ZrO₂ with the monoclinic P21/c structure and 3.12% cationic substitution by Si, cell and ions relaxed to zero stress, single Zr₃₁SiO₆₄ SQS cell; GGA-PBEsol (remark: not checked against measurements); mean high-frequency relative permittivity 5.25
an isolated pair of neutral Be and Pb atoms, lowest electronic state found, relative to the separate atoms; scalar-relativistic r2SCAN (remark: not checked against measurements); interatomic potential at 0.15 Å 9429.3 eV; interatomic potential at 0.2 Å 5252.3 eV; interatomic potential at 0.25 Å 3263.5 eV; interatomic potential at 0.3 Å 2162.2 eV; interatomic potential at 0.35 Å 1481.3 eV; interatomic potential at 0.4 Å 1044.0 eV
wurtzite Al0.67Sc0.33N with Ga on 16.7% of the cation sites, (0001) film at 0% biaxial strain, one quasi-random Al24Sc16Ga8N48 cell, uniform polarization reversal through the layered hexagonal structure; DFT-LDA; Psp (half the switching charge along c) 112.5 μC cm⁻²
Rh on Ta's site in amorphous Ta50C25N25, mean over sites; RPBE on r2SCAN geometries (remark: not checked against measurements; a learned potential made the glass); formation energy of the substitutional atom, bulk Rh and Ta references 0.98 eV
Cu [Fm-3m], free-standing 1.07 nm thick (100) film, 6 atomic layers, with 7.8 F atoms/nm² adsorbed in an ordered layer on the top face, 300 K, current along [001]; PBEsol on rescaled r2SCAN geometries (remark: not checked against measurements); conductance per unit width in the ballistic limit 7.83 G₀/nm; conductance per unit cross-section in the ballistic limit 0.568 ×10¹⁵ S/m²; ratio of ballistic conductance per cross-sectional area to that of the bulk 0.508; ratio of electrical conductivity to that of the bulk for a common constant relaxation time 0.367; ballistic conductance ratio G/G_clean (same crystallographic direction) 0.556
adlayer of acac on the Al/Sc-terminated Al₃Sc(111) surface, 2.03 nm² cell, acac: acetylacetonate; RPBE//rev-vdW-DF2 (remark: not checked against measurements; the surface itself rearranges); average formation energy per adsorbate at a coverage of 3.4 nm⁻², relative to gas-phase CH₄, H₂O and H₂ 5.84 eV
OsSi [No. 221]; r2SCAN+SOC + Boltzmann transport (remark: the same calculation in r2SCAN missed its lab check); ρph(295 K) 6.69 μΩ cm; ρph(373 K) 8.57 μΩ cm; ρph(673 K) 15.3 μΩ cm
corundum (Al₂O₃), copper dopant on an aluminum site, 1×10²⁰ cm⁻³ defects in the -2 charge state, Cu displaced from the lattice site on relaxation, without phonon–carrier scattering; r2SCAN + T-matrix and Boltzmann transport (remark: this method missed its lab check on dopants that give free carriers; the defect's scattering is probably a little low); average phonon-defect relaxation rate 1/τ at 2 THz, force-constant change only 0.77 ns⁻¹; average phonon-defect relaxation rate 1/τ at 3 THz, force-constant change only 4.4 ns⁻¹; average phonon-defect relaxation rate 1/τ at 4 THz, force-constant change only 77 ns⁻¹; average phonon-defect relaxation rate 1/τ at 6 THz, force-constant change only 140 ns⁻¹; average phonon-defect relaxation rate 1/τ at 8 THz, force-constant change only 160 ns⁻¹; average phonon-defect relaxation rate 1/τ at 12 THz, force-constant change only 170 ns⁻¹
reaction Ti(N(CH3)2)2(NH2)Cl* → Ti(N(CH3)2)2(HCl)(NH)* on N/Ti-terminated TiN(100); harmonic transition-state theory on optB88-vdW//rev-vdW-DF2 (remark: the same calculation in rev-vdW-DF2 missed its lab check on barriers); base-10 logarithm of the forward reaction rate constant in s⁻¹ at 200 °C -10.0; base-10 logarithm of the forward reaction rate constant in s⁻¹ at 300 °C -5.5; base-10 logarithm of the forward reaction rate constant in s⁻¹ at 400 °C -2.3; log10 of the reverse rate constant in s⁻¹ at 300 °C 12.9
Ru [P63/mmc], interstitial F at the coherent twin boundary on (10-12); RPBE on r2SCAN geometries (remark: not checked against measurements); segregation energy at the lowest-energy site in the fault (negative = bound) -1.926 eV
beta-Si₃N₄, beryllium dopant on a silicon site, -2 charge state, 1 × 10²⁰ defects per cm³, excluding phonon scattering by free carriers; PBEsol (partly with r2SCAN force constants) + T-matrix and Boltzmann transport (remark: the same calculation in r2SCAN missed its lab check on dopants that give free carriers; the defect's scattering is probably a little low; the change in the bonds probably reaches beyond the atoms calculated; this method makes the pure crystal's conductivity far too high); κ_lat perpendicular to c at 300 K 94.3 W/m-K; lattice thermal conductivity along the c axis at 300 K 202 W/m-K
gas-phase bond fission of CoHCl₂ yielding CoHCl + Cl; PBE0-D3(BJ)//ωB97X-D3(BJ) (remark: not checked against measurements); energy required to break the bond at T = 0 K 2.74 eV
monoclinic HfO₂, pair made of a carbon dopant on an oxygen site and a silicon dopant on a hafnium site, charge +3, spin 1/2, on the O site with 3 Hf at a mean 2.08 Å, about C1 symmetry, nucleus: O with 1 Si at 1.75 Å and 3 Hf at 2.20 to 2.42 Å, 2.62 Å from the atom with the most spin; DD-PBE0 on HSE06 geometries; isotropic ¹⁷O HFCC -7.50 MHz; uniaxial hyperfine constant b of the oxygen-17 nucleus (A∥ = a + 2b) -2.87 MHz; ¹⁷O quadrupolar coupling constant CQ -2.63 MHz; spin-up minus spin-down electron count in the atom's Voronoi cell 0.017 electrons
Al [No. 225], Al-site Ga at the (111) ISF, bulk site taken as the zero of energy; RPBE on rescaled r2SCAN geometries (VASP) (remark: not checked against measurements); site energy ΔE in a hexagonal (ABA) stacking environment, 1.2 Å from the central plane of the planar defect -0.033 eV; E_seg (cubic stacking, 3.5 Å from the fault midplane) -0.002 eV
clean (100) surface of MgO, surface Mg atom (bonded to 5 O, and to W of the adsorbate; level with the adsorbate-free surface's top heavy atom) beside intact adsorbed W(CO)6, θ = 0.71 nm⁻²; HSE06 ΔSCF on r2SCAN+rVV10 geometries (remark: its lab check passed, but had no case like this; its calibration, in a metal, may not carry over); Mg 2p3/2 XPS peak position on a binding-energy scale zeroed at the adsorbate-free surface's vacuum level and calibrated with one measured line 53.80 eV
SiO₂(101) (α-cristobalite, 4.9 single silanols/nm²), gain peak (mostly the O-H stretch of OH bonded to Si) in the infrared difference spectrum (after less before, reacting groups only, field normal to the surface, 20 cm-1 line width) of the step O-HfCl3* + N2H4 → O-HfCl2(NHNH2)* + HCl (earlier: HfCl4 binds at O-H and loses Cl as HCl), in-plane cell area of 1.6 nm²; r2SCAN+rVV10 (remark: not checked against measurements; the product may have lower forms); ΔIIR gained per cell (equal-height single line) 6.7 km/mol
amorphous Ga-Zn-O with Ga:Zn = 1:1, O atom (bonded to 1 Ga and 2 Zn; to 2 Ga and 1 Zn without the defect; 1.66 Å from the defect) at an O vacancy (charge +2; the missing O was bonded to 1 Ga and 2 Zn; nearest metals Ga at 1.8 Å, Zn at 2.1 Å, Zn at 2.2 Å, Ga at 3.2 Å and Zn at 3.5 Å); LAK on r2SCAN geometries (remark: such values missed their lab check; a learned potential made the glass); ¹⁷O quadrupolar coupling constant C_Q 4.80 MHz
the gas-phase reaction HCl + SiH(NH2)3 → H2 + SiCl(NH2)3, second reactant: a molecular model of a hydride on nitride; surface modeled: silicon nitride; ωB97X-D3(BJ); H–Cl bond distance (reacting bond, first reactant) 1.28 Å; MBO of the reacting H–Cl bond in reactant 1 0.99; d(Si–H) of the reacting bond in the second reactant 1.49 Å; second-reactant Mayer bond order for the Si–H bond that undergoes reaction 0.95; net atomic charge of Si in the second reactant from Hirshfeld analysis 0.42 e
a free-standing (001) film of 2 cation layers cut from monoclinic (P21/c) Hf0.5Zr0.5O2, Hf and Zr in alternate planes, with 2 × (O replaced by 2 F) on each face per 27 Å² cell; one-shot HSE06 on r2SCAN+rVV10 orbitals and geometries (remark: this method missed its lab check; the k-mesh can miss a band edge); ionisation energy I from bulk Ev at the face with higher E_vac 10.53 eV; ionisation energy from the bulk band edge (face with the lower vacuum level) 10.43 eV
zinc-blende SiGe [No. 216], germanium vacancy, an ordered alloy, charge -2, spin 1, about D2d symmetry, nucleus: Ge with 4 Si at 2.40 to 2.42 Å, 6.37 Å from the atom with the most spin, mean of 4 alike; PBEsol on HSE06 geometries (remark: a lower, rearranged state exists; the state is in doubt; the isotropic part lacks core polarization); isotropic hyperfine coupling A_iso of the ⁷³Ge nucleus -1.79 MHz; b(⁷³Ge) (hyperfine tensor with A∥ = a + 2b) -0.44 MHz
an O vacancy near the interface of amorphous HfO2 on amorphous InGaZn4O7, 0.6 Å into the amorphous InGaZn4O7 from interface 1, at a site bonded to 1 Ga + 1 Hf + 1 Zn; HISS (remark: one site in one model; a metastable level in HSE06; the glass itself may hold the carrier; not converged with the cell's size; the same calculation in HSE06 missed its lab check); (+1/0) charge transition level above the VBM of amorphous InGaZn₄O₇ 3.15 eV
anatase TiO2 with 2 Ca for Ti and 2 O vacancies in 8 formula units, lowest arrangement found, stress-free, space group P-1, the ideal anatase cell's axes a ≤ b; PBEsol on r2SCAN+rVV10 geometries (remark: not checked against measurements; the anatase cell is probably only metastable; the anatase cell is partly reconstructed); site-averaged aa component of the O Born effective charge tensor -2.44 e; bb component of the Born effective charge tensor averaged over O sites -2.24 e; average Born effective charge of O along the c axis -2.54 e
am-Ga₂O₃, O atom (bonded to 4 Ga; 3.54 Å from the defect) at interstitial H (charge +1; as a hydroxyl; nearest metals Ga at 2.4 Å, Ga at 2.6 Å, Ga at 2.6 Å, Ga at 3.1 Å and Ga at 3.4 Å); r²SCAN (remark: such values missed their lab check; a learned potential made the glass; includes a lasting rearrangement of the glass); ¹⁷O quadrupolar coupling constant C_Q -1.71 MHz; EFG asymmetry parameter η 0.59
isolated Mo adatom on the bare TaC(100) surface; transition-state theory on r2SCAN+rVV10 (remark: this method missed its lab check on barriers); adatom hop rate per path along the easy diffusion direction at 25 °C 2.1e+07 s⁻¹; adatom hop rate per path along the easy diffusion direction at 100 °C 1.9e+08 s⁻¹; adatom hop rate per path along the easy diffusion direction at 250 °C 2.5e+09 s⁻¹; adatom hop rate per path along the easy diffusion direction at 400 °C 1e+10 s⁻¹